Simulation summary

| Formula | System | Functional | Remark | Result |
|---|---|---|---|---|
| amorphous phase of SiO2 | reaction Si-O + CH3OH → Si-OCH3 + H-O of one molecule with one Si-O bond, at the bond with the lowest transition state found | r2SCAN+rVV10 | barely checked against measurements; a learned potential made the glass; probably about 0.2 eV too low, to judge by coupled cluster on molecules | ETS − E(lowest state of the molecule beside the bond) 0.51 eV |
| Si(110) covered with adsorbed hydrogen | reaction Ga(CH3)3(g) + H* → Ga(CH3)2* + CH4(g) (exchange with a surface group; the two bonds swap partners) at a surface Si atom, 1.25 nm² cell | HSE06-D3(BJ)//r2SCAN+rVV10 with a CCSD(T) cluster correction | not checked against measurements | activation energy Ea measured from the adsorbed state 1.53 eV; energy of the transition state with respect to the infinitely separated reactants 1.06 eV; reverse barrier from the adsorbed products 2.05 eV; effective activation barrier E_eff (maximum height of any state above any preceding state, desorption included) 1.53 eV |